{"compound": "BaAgCrTe3", "space_group": "P2_1/m", "system": "(010)-oriented surface, 8.5 Å thick layer", "method": "r2SCAN meta-GGA", "net spin moment [μB/atom]": 0.50}
{"compound": "CoCu2Al2", "space_group": "I4mm", "system": "(110)-oriented surface, 6.3 Å thick layer", "method": "r2SCAN meta-GGA", "net spin moment [μB/atom]": 0.26}
{"compound": "Mg2Sc3Ni2", "system": "(110) film, about 11 Å thick (on the ordered crystal's own axes)", "method": "GGA-PBEsol", "net spin moment [μB/atom]": 0.06}
{"compound": "FeCo2Ni", "space_group": "P4mm", "system": "(110)-oriented surface, 7.0 Å thick layer", "method": "HISS", "net spin moment [μB/atom]": 1.95}